Calculated properties

polar orthorhombic ZrO$_{2}$ with both Sn substitution (6.25% of cation sites) and uncompensated O-site vacancies (3.12% of O sites), zero pressure, single Zr$_{30}$Sn$_{2}$O$_{62}$ SQS realization, uniform (no nucleation or domain walls) switching via Pbcm with through-plane O displacement past the cations | DFT (r2SCAN) (remark: the same calculation in r2SCAN+rVV10 missed its lab check; real films switch at far lower fields) | E$_{c}$,int from the path's maximum slope, forward direction 12.7 MV/cm | ideal coercive field from the steepest point of the switching energy profile, backward 12.8 MV/cm
gadolinium- and titanium-doped Pca2_1 Hf$_{0.5}$Zr$_{0.5}$O$_{2}$ with the two dopants on 6.25% and 3.12% of the cation sites respectively and 1.56% of the O sites vacant for charge compensation, 0 GPa, one Zr$_{15}$Hf$_{14}$Gd$_{2}$TiO$_{63}$ quasirandom supercell, spatially uniform +P to −P switching, tetragonal pathway | DFT (r2SCAN) (remark: the same calculation in r2SCAN+rVV10 missed its lab check; real films switch at far lower fields) | E$_{c}$,int from the path's maximum slope, forward direction 9.2 MV/cm | ideal coercive field from the steepest point of the switching energy profile, backward 8.7 MV/cm
polar orthorhombic (Pca21) Hf0.5Zr0.5O2 with Al on 3.12% of the cation sites, Y on 3.12% of the cation sites and compensating vacancies on 1.56% of the O sites, stress-free, one quasi-random Hf15Zr15AlYO63 cell, uniform polarization reversal with the polar and spacer layers swapping roles | r2SCAN+rVV10 (remark: this method missed its lab check; another path to the same state is lower; real films switch at far lower fields) | E$_{c}$,int from the path's maximum slope, forward direction 16.6 MV/cm | ideal coercive field from the steepest point of the switching energy profile, backward 11.0 MV/cm
polar Pca2₁ phase of ZrO$_{2}$ with 6.25 cat.% Zn and compensating vacancies on 3.12% of O sites, 0 GPa, one Zr$_{30}$Zn$_{2}$O$_{62}$ quasirandom supercell, spatially uniform +P to −P switching, tetragonal pathway | DFT (r2SCAN) (remark: the same calculation in r2SCAN+rVV10 missed its lab check; real films switch at far lower fields) | E$_{c}$,int from the path's maximum slope, forward direction 5.3 MV/cm | ideal coercive field from the steepest point of the switching energy profile, backward 7.1 MV/cm
wurtzite Ga$_{0.75}$Sc$_{0.25}$N doped with 33.3% Al on the cation sites, zero external stress, single Ga$_{20}$Al$_{16}$Sc$_{12}$N$_{48}$ SQS cell, concerted ferroelectric switching via layered hexagonal geometry | DFT-PBEsol (remark: the same calculation in r2SCAN+rVV10 missed its lab check; real films switch at far lower fields) | E$_{c}$,int from the path's maximum slope, forward direction 20.4 MV/cm | ideal coercive field from the steepest point of the switching energy profile, backward 20.1 MV/cm
wurtzite AlN co-doped with Mg (16.7% of cation sites) and V (8.33% of cation sites), zero external stress, single Al$_{36}$Mg$_{8}$V$_{4}$N$_{48}$ SQS cell, concerted ferroelectric switching via layered hexagonal geometry | DFT (r2SCAN) (remark: the same calculation in r2SCAN+rVV10 missed its lab check; real films switch at far lower fields) | E$_{c}$,int from the path's maximum slope, forward direction 24.1 MV/cm | ideal coercive field from the steepest point of the switching energy profile, backward 23.1 MV/cm
polar orthorhombic (Pca21) Hf0.5Zr0.5O2 with Y on 6.25% of the cation sites and compensating vacancies on 1.56% of the O sites, (001) film at 0% biaxial strain, one quasi-random Hf15Zr15Y2O63 cell, uniform polarization reversal through the tetragonal structure | r2SCAN+rVV10 (remark: this method missed its lab check; real films switch at far lower fields) | E$_{c}$,int from the path's maximum slope, forward direction 10.7 MV/cm | ideal coercive field from the steepest point of the switching energy profile, backward 8.0 MV/cm
wurtzite AlN doped with 8.33% Sc on the cation sites, film orientation (0001), biaxial strain -3%, one Al$_{44}$Sc$_{4}$N$_{48}$ SQS, switching path: uniform, via layered hexagonal | DFT (LDA) (remark: the same calculation in r2SCAN+rVV10 missed its lab check; real films switch at far lower fields) | E$_{c}$,int from the path's maximum slope, forward direction 47.6 MV/cm | ideal coercive field from the steepest point of the switching energy profile, backward 47.6 MV/cm
wurtzite GaN doped with 25% Yb on the cation sites, zero external stress, single Ga$_{36}$Yb$_{12}$N$_{48}$ SQS cell, concerted ferroelectric switching via layered hexagonal geometry | DFT-PBEsol (remark: the same calculation in r2SCAN+rVV10 missed its lab check; real films switch at far lower fields) | E$_{c}$,int from the path's maximum slope, forward direction 25.6 MV/cm | ideal coercive field from the steepest point of the switching energy profile, backward 24.6 MV/cm
polar orthorhombic (Pca21) HfO2 with Cd on 3.12% of the cation sites and compensating vacancies on 1.56% of the O sites, stress-free, one quasi-random Hf31CdO63 cell, uniform polarization reversal with oxygen crossing the cation planes, through Pbcm | DFT (r2SCAN) (remark: the same calculation in r2SCAN+rVV10 missed its lab check; real films switch at far lower fields) | E$_{c}$,int from the path's maximum slope, forward direction 18.8 MV/cm | ideal coercive field from the steepest point of the switching energy profile, backward 18.8 MV/cm
polar orthorhombic (Pca21) Hf0.5Zr0.5O2 with Ce on 6.25% of the cation sites, stress-free, one quasi-random Hf15Zr15Ce2O64 cell, uniform polarization reversal through the tetragonal structure | DFT (r2SCAN) (remark: the same calculation in r2SCAN+rVV10 missed its lab check; real films switch at far lower fields) | E$_{c}$,int from the path's maximum slope, forward direction 12.0 MV/cm | ideal coercive field from the steepest point of the switching energy profile, backward 11.8 MV/cm
Pca2₁ Hf$_{0.5}$Zr$_{0.5}$O$_{2}$ with 6.25% Ge on the cation sites, film orientation (111), biaxial strain -2%, one Hf$_{15}$Zr$_{15}$Ge$_{2}$O$_{64}$ SQS, switching path: uniform, via tetragonal | DFT (LDA) (remark: the same calculation in r2SCAN+rVV10 missed its lab check; the tetragonal structure is distorted; real films switch at far lower fields) | E$_{c}$,int from the path's maximum slope, forward direction 13.6 MV/cm | ideal coercive field from the steepest point of the switching energy profile, backward 9.9 MV/cm
wurtzite GaN doped with 25% Sc on the cation sites, film orientation (0001), biaxial strain +2%, one Ga$_{36}$Sc$_{12}$N$_{48}$ SQS, switching path: uniform, via layered hexagonal | r2SCAN+rVV10 (remark: this method missed its lab check; real films switch at far lower fields) | E$_{c}$,int from the path's maximum slope, forward direction 23.6 MV/cm | ideal coercive field from the steepest point of the switching energy profile, backward 23.6 MV/cm
polar orthorhombic (Pca21) Hf0.5Zr0.5O2 with Ca on 3.12% of the cation sites and compensating vacancies on 1.56% of the O sites, (001) film at -2% biaxial strain, one quasi-random Zr16Hf15CaO63 cell, uniform polarization reversal with oxygen crossing the cation planes, through Pbcm | DFT (LDA) (remark: the same calculation in r2SCAN+rVV10 missed its lab check; real films switch at far lower fields) | E$_{c}$,int from the path's maximum slope, forward direction 20.4 MV/cm | ideal coercive field from the steepest point of the switching energy profile, backward 21.2 MV/cm
gadolinium- and cerium-doped Pca2_1 HfO$_{2}$ with the two dopants on 6.25% and 3.12% of the cation sites respectively and 1.56% of the O sites vacant for charge compensation, σ = 0, one Hf$_{29}$Gd$_{2}$CeO$_{63}$ SQS supercell, coherent polarization reversal with polar/spacer layer exchange | DFT-PBEsol (remark: the same calculation in r2SCAN+rVV10 missed its lab check; another path to the same state is lower; real films switch at far lower fields) | E$_{c}$,int from the path's maximum slope, forward direction 15.4 MV/cm | ideal coercive field from the steepest point of the switching energy profile, backward 11.2 MV/cm
wurtzite AlN co-doped with Ca (8.33% of cation sites) and Ti (8.33% of cation sites), zero external stress, single Al$_{40}$Ca$_{4}$Ti$_{4}$N$_{48}$ SQS cell, concerted ferroelectric switching via layered hexagonal geometry | r2SCAN+rVV10 (remark: this method missed its lab check; real films switch at far lower fields) | E$_{c}$,int from the path's maximum slope, forward direction 24.2 MV/cm | ideal coercive field from the steepest point of the switching energy profile, backward 23.0 MV/cm
wurtzite ZnO doped with 25% Be on the cation sites, zero external stress, single Zn$_{36}$Be$_{12}$O$_{48}$ SQS cell, concerted ferroelectric switching via layered hexagonal geometry | DFT-PBEsol (remark: the same calculation in r2SCAN+rVV10 missed its lab check; real films switch at far lower fields) | E$_{c}$,int from the path's maximum slope, forward direction 23.9 MV/cm | ideal coercive field from the steepest point of the switching energy profile, backward 25.2 MV/cm
ZrO$_{2}$:(Lu,Nb) in the polar Pca2₁ phase, on 12.5% and 12.5% of cation sites respectively, σ = 0, one Zr$_{24}$Lu$_{4}$Nb$_{4}$O$_{64}$ SQS supercell, coherent polarization reversal with polar/spacer layer exchange | DFT (r2SCAN) (remark: the same calculation in r2SCAN+rVV10 missed its lab check; another path to the same state is lower; real films switch at far lower fields) | E$_{c}$,int from the path's maximum slope, forward direction 9.3 MV/cm | ideal coercive field from the steepest point of the switching energy profile, backward 10.2 MV/cm
ferroelectric orthorhombic phase of HfO$_{2}$ with 6.25% Si on cation sites, the dopants filling neighbouring cation layers perpendicular to [010] one after another, polar–spacer layer exchange pathway, uniform ferroelectric switching in a Hf$_{30}$Si$_{2}$O$_{64}$ supercell at zero stress | DFT (LDA) (remark: the same calculation in r2SCAN+rVV10 missed its lab check; real films switch at far lower fields) | E$_{c}$,int from the path's maximum slope, forward direction 5.8 MV/cm | ideal coercive field from the steepest point of the switching energy profile, backward 9.0 MV/cm
ferroelectric orthorhombic phase of HfO$_{2}$ with 50% Zr on cation sites, the dopants filling neighbouring cation layers perpendicular to [100] one after another, stress-free conditions, Hf$_{16}$Zr$_{16}$O$_{64}$ computational cell, concerted polarization reversal of the whole cell via the tetragonal state | DFT (r2SCAN) (remark: the same calculation in r2SCAN+rVV10 missed its lab check; real films switch at far lower fields) | E$_{c}$,int from the path's maximum slope, forward direction 14.2 MV/cm | ideal coercive field from the steepest point of the switching energy profile, backward 14.3 MV/cm
Pca2₁ HfO$_{2}$ with 6.25% Ce on the cation sites, film orientation (111), biaxial strain 0%, one Hf$_{30}$Ce$_{2}$O$_{64}$ SQS, switching path: uniform, via tetragonal | DFT (LDA) (remark: the same calculation in r2SCAN+rVV10 missed its lab check; real films switch at far lower fields) | E$_{c}$,int from the path's maximum slope, forward direction 15.8 MV/cm | ideal coercive field from the steepest point of the switching energy profile, backward 15.9 MV/cm
polar orthorhombic (Pca21) Hf0.5Zr0.5O2 with Ti on 6.25% of the cation sites, (001) film at +2% biaxial strain, one quasi-random Hf15Zr15Ti2O64 cell, uniform polarization reversal with oxygen crossing the cation planes, through Pbcm | r2SCAN+rVV10 (remark: this method missed its lab check; real films switch at far lower fields) | E$_{c}$,int from the path's maximum slope, forward direction 14.6 MV/cm | ideal coercive field from the steepest point of the switching energy profile, backward 14.7 MV/cm
HfO$_{2}$:(In,Nb) in the polar Pca2₁ phase, on 6.25% and 6.25% of cation sites respectively, 0 GPa, one Hf$_{28}$In$_{2}$Nb$_{2}$O$_{64}$ quasirandom supercell, spatially uniform +P to −P switching, tetragonal pathway | DFT-PBEsol (remark: the same calculation in r2SCAN+rVV10 missed its lab check; the tetragonal structure is distorted; real films switch at far lower fields) | E$_{c}$,int from the path's maximum slope, forward direction 17.2 MV/cm | ideal coercive field from the steepest point of the switching energy profile, backward 17.9 MV/cm
wurtzite GaN doped with 8.33% Er on the cation sites, zero external stress, single Ga$_{44}$Er$_{4}$N$_{48}$ SQS cell, concerted ferroelectric switching via layered hexagonal geometry | DFT (r2SCAN) (remark: the same calculation in r2SCAN+rVV10 missed its lab check; real films switch at far lower fields) | E$_{c}$,int from the path's maximum slope, forward direction 35.3 MV/cm | ideal coercive field from the steepest point of the switching energy profile, backward 35.3 MV/cm
polar orthorhombic (Pca21) HfO2 with Al on 3.12% of the cation sites, Gd on 3.12% of the cation sites and compensating vacancies on 1.56% of the O sites, stress-free, one quasi-random Hf30AlGdO63 cell, uniform polarization reversal with oxygen crossing the cation planes, through Pbcm | r2SCAN+rVV10 (remark: this method missed its lab check; real films switch at far lower fields) | E$_{c}$,int from the path's maximum slope, forward direction 15.5 MV/cm | ideal coercive field from the steepest point of the switching energy profile, backward 15.2 MV/cm
polar orthorhombic (Pca21) ZrO2 with Si on 3.12% of the cation sites and uncompensated vacancies on 1.56% of the O sites, stress-free, one quasi-random Zr31SiO63 cell, uniform polarization reversal with the polar and spacer layers swapping roles | DFT (r2SCAN) (remark: the same calculation in r2SCAN+rVV10 missed its lab check; real films switch at far lower fields) | E$_{c}$,int from the path's maximum slope, forward direction 8.5 MV/cm | ideal coercive field from the steepest point of the switching energy profile, backward 4.4 MV/cm
wurtzite AlN with Er on 33.3% of the cation sites, stress-free, one quasi-random Al32Er16N48 cell, uniform polarization reversal through the layered hexagonal structure | DFT (LDA) (remark: the same calculation in r2SCAN+rVV10 missed its lab check; real films switch at far lower fields) | E$_{c}$,int from the path's maximum slope, forward direction 19.2 MV/cm | ideal coercive field from the steepest point of the switching energy profile, backward 19.3 MV/cm
Pca2₁ Hf$_{0.5}$Zr$_{0.5}$O$_{2}$ with 6.25% La on cation sites and 3.12% F on anion sites, 0 GPa, one Hf$_{15}$Zr$_{15}$La$_{2}$O$_{62}$F$_{2}$ quasirandom supercell, spatially uniform +P to −P switching, tetragonal pathway | r2SCAN+rVV10 (remark: this method missed its lab check; real films switch at far lower fields) | E$_{c}$,int from the path's maximum slope, forward direction 11.7 MV/cm | ideal coercive field from the steepest point of the switching energy profile, backward 10.4 MV/cm
polar Pca2₁ phase of HfO$_{2}$ with 6.25 cat.% Al and compensating vacancies on 1.56% of O sites, film orientation (111), biaxial strain -1%, one Hf$_{30}$Al$_{2}$O$_{63}$ SQS, switching path: uniform, via tetragonal | r2SCAN+rVV10 (remark: this method missed its lab check; the tetragonal structure is distorted; real films switch at far lower fields) | E$_{c}$,int from the path's maximum slope, forward direction 8.0 MV/cm | ideal coercive field from the steepest point of the switching energy profile, backward 5.3 MV/cm
polar orthorhombic (Pca21) Hf0.5Zr0.5O2 with Gd on 6.25% of the cation sites and compensating vacancies on 1.56% of the O sites, (111) film at -1% biaxial strain, one quasi-random Hf15Zr15Gd2O63 cell, uniform polarization reversal with oxygen crossing the cation planes, through Pbcm | DFT (LDA) (remark: the same calculation in r2SCAN+rVV10 missed its lab check; real films switch at far lower fields) | E$_{c}$,int from the path's maximum slope, forward direction 17.3 MV/cm | ideal coercive field from the steepest point of the switching energy profile, backward 16.3 MV/cm
polar orthorhombic (Pca21) HfO2 with Zr on 25% of the cation sites, with the dopants filling adjacent cation planes in turn, normal to the polar phase's c axis, stress-free, Hf24Zr8O64 cell, uniform polarization reversal through the tetragonal structure | DFT (r2SCAN) (remark: the same calculation in r2SCAN+rVV10 missed its lab check; real films switch at far lower fields) | E$_{c}$,int from the path's maximum slope, forward direction 17.0 MV/cm | ideal coercive field from the steepest point of the switching energy profile, backward 16.8 MV/cm
AlN in the wurtzite structure with 2.08% of its cations and 2.08% of its nitrogen atoms removed to form compensating vacancies, unstressed, Al$_{47}$N$_{47}$ simulation cell, collective (uniform) polarization switching through a layered hexagonal intermediate structure | DFT-PBEsol (remark: the same calculation in r2SCAN+rVV10 missed its lab check; real films switch at far lower fields) | E$_{c}$,int from the path's maximum slope, forward direction 23.9 MV/cm | ideal coercive field from the steepest point of the switching energy profile, backward 23.9 MV/cm